Computed values

r²SCAN run on amorphous InGaZnO4 with a low mass density of 4.75 g cm⁻³, O atom (bonded to 2 Ga and 1 Zn; 2.76 Å from the defect) at interstitial H (charge -1; as H on metal; nearest metals In at 1.8 Å, Ga at 3.0 Å, Ga at 3.0 Å, In at 3.0 Å and Zn at 3.1 Å) (remark: such values missed their lab check; a learned potential made the glass; usually not the lowest form at this charge) finished: ¹⁷O quadrupolar coupling constant C_Q = 5.25 MHz, electric field gradient asymmetry parameter = 0.49
LAK on r2SCAN geometries run on amorphous Ga-Zn oxide (Ga:Zn = 1:1), O atom (bonded to 2 Ga and 1 Zn; 3.91 Å from the defect) at interstitial H (charge -1; as a hydroxyl; nearest metals Ga at 2.3 Å, Zn at 2.5 Å, Zn at 2.8 Å, Zn at 2.9 Å and Zn at 3.0 Å) (remark: such values missed their lab check; a learned potential made the glass; metals trap two of the electrons, and in HSE06 such forms are almost never as stable as charge +1; includes a lasting rearrangement of the glass) finished: ¹⁷O quadrupolar coupling constant C_Q = 3.99 MHz
HSE06 on r2SCAN geometries run on amorphous In-Ga-Zn-O (In:Ga:Zn = 2:2:1), O atom (bonded to 1 In and 2 Ga; 2.81 Å from the defect) at interstitial H (charge -1; as H on metal; nearest metals In at 1.9 Å, In at 2.0 Å, Ga at 2.6 Å, Ga at 3.1 Å and In at 3.1 Å) (remark: such values missed their lab check; a learned potential made the glass; usually not the lowest form at this charge; the sign means little, as η is near 1) finished: ¹⁷O quadrupolar coupling constant C_Q = -4.79 MHz
HSE06 on r2SCAN geometries run on amorphous In-Ga-Zn-O (In:Ga:Zn = 2:1:1), O atom (bonded to 4 In; 3.52 Å from the defect) at an O vacancy holding one H (charge +1; as H on metal; the missing O was bonded to 3 In and 1 Ga; nearest metals In at 2.0 Å, Ga at 2.0 Å, In at 2.7 Å, In at 3.3 Å and Ga at 3.6 Å) (remark: such values missed their lab check; a learned potential made the glass) finished: ¹⁷O quadrupolar coupling constant C_Q = -1.66 MHz
HSE06 on r2SCAN geometries run on amorphous In-Ga-Zn-O (In:Ga:Zn = 2:3:1), O atom (bonded to 1 In, 1 Ga and 2 Zn; 3.75 Å from the defect) at an O vacancy (charge +2; the missing O was bonded to 1 In, 2 Ga and 1 Zn; nearest metals Ga at 1.9 Å, Ga at 2.2 Å, Zn at 2.3 Å, In at 2.7 Å and Ga at 3.0 Å) (remark: such values missed their lab check; a learned potential made the glass; the sign means little, as η is near 1) finished: ¹⁷O quadrupolar coupling constant C_Q = -2.77 MHz
LAK on r2SCAN geometries run on amorphous ternary oxide containing indium and zinc in a mole ratio of 1 to 3, O atom (bonded to 1 In and 3 Zn; 3.89 Å from the defect) at an O vacancy (charge 0; the missing O was bonded to 1 In and 3 Zn; nearest metals Zn at 1.4 Å, Zn at 1.8 Å, In at 2.0 Å, Zn at 2.5 Å and Zn at 3.1 Å) (remark: such values missed their lab check; a learned potential made the glass; the structure isn't a minimum in HSE06) finished: ¹⁷O quadrupolar coupling constant C_Q = 2.56 MHz
r²SCAN run on amorphous ternary oxide containing indium and zinc in a mole ratio of 1 to 1, O atom (bonded to 1 In and 3 Zn; 3.05 Å from the defect) at an O vacancy holding one H (charge +1; as H on metal; the missing O was bonded to 1 In and 3 Zn; nearest metals Zn at 1.7 Å, In at 2.2 Å, Zn at 2.4 Å, Zn at 2.5 Å and In at 3.3 Å) (remark: such values missed their lab check; a learned potential made the glass) finished: ¹⁷O quadrupolar coupling constant C_Q = -2.40 MHz, electric field gradient asymmetry parameter = 0.82
LAK on r2SCAN geometries run on amorphous In-Ga-Zn-O (In:Ga:Zn = 1:3:6), O atom (bonded to 1 In, 1 Ga and 2 Zn; 3.20 Å from the defect) at an O vacancy holding one H (charge -1; as H on metal; the missing O was bonded to 1 In, 1 Ga and 1 Zn; nearest metals Ga at 2.1 Å, Zn at 2.3 Å, Zn at 3.1 Å, In at 3.4 Å and Zn at 3.5 Å) (remark: such values missed their lab check; a learned potential made the glass; it may ionize in a larger cell; metals trap two of the electrons, and in HSE06 such forms are almost never as stable as charge +1) finished: ¹⁷O quadrupolar coupling constant C_Q = 4.08 MHz
HSE06 on r2SCAN geometries run on amorphous In-Ga-Zn-O (In:Ga:Zn = 3:1:1), O atom (bonded to 3 In and 1 Zn; 3.59 Å from the defect) at an O vacancy (charge +2; the missing O was bonded to 2 In and 2 Zn; nearest metals In at 2.0 Å, Zn at 2.3 Å, Zn at 2.3 Å, In at 3.0 Å and Zn at 3.4 Å) (remark: such values missed their lab check; a learned potential made the glass; includes a lasting rearrangement of the glass) finished: ¹⁷O quadrupolar coupling constant C_Q = 2.46 MHz
LAK on r2SCAN geometries run on amorphous In-Ga-Zn oxide (In:Ga:Zn = 4:2:3), O atom (bonded to 3 In and 1 Zn; 3.71 Å from the defect) at interstitial H (charge -1; as H on metal; nearest metals In at 1.8 Å, In at 2.1 Å, Zn at 2.5 Å, Ga at 2.5 Å and Zn at 3.2 Å) (remark: such values missed their lab check; a learned potential made the glass; usually not the lowest form at this charge) finished: ¹⁷O quadrupolar coupling constant C_Q = -1.57 MHz
LAK on r2SCAN geometries run on amorphous In-Ga-Zn oxide (In:Ga:Zn = 1:1:2), O atom (bonded to 2 In and 1 Zn; 3.17 Å from the defect) at an O vacancy (charge 0; the missing O was bonded to 1 Ga and 2 Zn; nearest metals Ga at 1.5 Å, Zn at 1.6 Å, Zn at 1.7 Å, Zn at 3.2 Å and Ga at 3.3 Å) (remark: such values missed their lab check; a learned potential made the glass) finished: ¹⁷O quadrupolar coupling constant C_Q = 2.60 MHz
LAK on r2SCAN geometries run on amorphous In-Ga-Zn-O (In:Ga:Zn = 1:1:4), O atom (bonded to 1 Ga and 3 Zn; 3.44 Å from the defect) at an O vacancy (charge 0; the missing O was bonded to 4 Zn; nearest metals Zn at 1.7 Å, Zn at 1.9 Å, Zn at 1.9 Å, Zn at 3.0 Å and In at 3.4 Å) (remark: such values missed their lab check; a learned potential made the glass) finished: ¹⁷O quadrupolar coupling constant C_Q = 3.19 MHz